| crystal | symmetry | case | theory | electron affinity [eV] |
|---|---|---|---|---|
| Au<sub>2</sub>Sb<sub>3</sub>Xe<sub>2</sub>F<sub>19</sub> | P-1, no. 2 | (01-1) surface plane, terminated by a half layer of F, with F, a half layer of F and Sb beneath, from the bulk band edges | r²SCAN+rVV10 | 7.72 |